Calculated properties

We ran ωB97M-V//ωB97X-D3(BJ) on gas-phase SiH₃⁺ formation via e⁻ + GeH₂(SiH₃) → GeH₂ + SiH₃⁺ + 2e⁻ (remark: not checked against measurements) and found that its thermochemical reaction threshold ΔE(0 K) is 9.99 eV. We ran ωB97M-V//ωB97X-D3(BJ) on the gas-phase dissociative electron attachment e⁻ + SiHF2Cl → SiHFCl + F⁻ (remark: not checked against measurements) and found that its thermochemical reaction threshold ΔE(0 K) is 3.50 eV. When the Zn(NH₂)⁺ + F + 2e⁻ channel in electron ionization of gaseous ZnF(NH₂) is calculated with PBE0-D3(BJ)//ωB97X-D3(BJ) (remark: not checked against measurements), the thermochemical reaction threshold ΔE(0 K) is 13.24 eV. We ran B2GP-PLYP-D3(BJ)//ωB97X-D3(BJ) on the gas-phase dissociative electron attachment e⁻ + TaCl4(NMe2) → TaCl4 + NMe2⁻ (remark: not checked against measurements) and found that its thermochemical reaction threshold ΔE(0 K) is 3.00 eV. We ran B2GP-PLYP-D3(BJ)//ωB97X-D3(BJ) on the gas-phase dissociative ionization e⁻ + RhCp(CO)2 → Rh(CO)2⁺ + Cp + 2 e⁻ (remark: not checked against measurements; a ground state's spin is unsure) and found that its thermochemical reaction threshold ΔE(0 K) is 12.07 eV. When the gas-phase dissociative ionization e⁻ + i-C3F7OCH3 → i-C3F7 + OCH3⁺ (rearranged) + 2 e⁻ (parent molecule: heptafluoroisopropyl methyl ether) is calculated with B2GP-PLYP-D3(BJ)//ωB97X-D3(BJ) (remark: this method's mean absolute error is over its lab check's limit), the thermochemical reaction threshold ΔE(0 K) is 11.02 eV. When the dissociative attachment of a free electron to GaHI₂ (gas phase, products GaI₂⁻ and H) is calculated with ωB97M-V//ωB97X-D3(BJ) (remark: not checked against measurements), the thermochemical reaction threshold ΔE(0 K) is -0.18 eV. When the gas-phase dissociative ionization e⁻ + CrO2Me2 → Cr(O)Me2⁺ + O + 2 e⁻ is calculated with ωB97M-V//ωB97X-D3(BJ) (remark: not checked against measurements; unsure, as CCSD(T) disagrees; the double hybrid and the other functionals disagree), the thermochemical reaction threshold ΔE(0 K) is 13.25 eV. When the gas-phase dissociative electron attachment e⁻ + GeCl2(OiPr) → GeCl2⁻ + OiPr is calculated with B2GP-PLYP-D3(BJ)//ωB97X-D3(BJ) (remark: not checked against measurements), the thermochemical reaction threshold ΔE(0 K) is 0.46 eV. When the gas-phase dissociative electron attachment e⁻ + SiCl2(OiPr) → SiCl(OiPr) + Cl⁻ is calculated with ωB97M-V//ωB97X-D3(BJ) (remark: not checked against measurements), the thermochemical reaction threshold ΔE(0 K) is -1.02 eV. When the gas-phase dissociative ionization e⁻ + Ti(NH2)(NMe2)2 → Ti(NH2)(NMe2) + NMe2⁺ + 2 e⁻ is calculated with r²SCAN-D4//ωB97X-D3(BJ) (remark: not checked against measurements; a structure keeps a stray imaginary mode; a ground state's spin is unsure; the ion is taken intact, though it has a lower isomer), the thermochemical reaction threshold ΔE(0 K) is 12.05 eV. When the gas-phase ion-pair formation e⁻ + [AlMe2(OiPr)]2 → AlMe2(OiPr)⁺ + AlMe2(OiPr)⁻ + e⁻ is calculated with r²SCAN-D4//ωB97X-D3(BJ) (remark: not checked against measurements), the thermochemical reaction threshold ΔE(0 K) is 11.15 eV.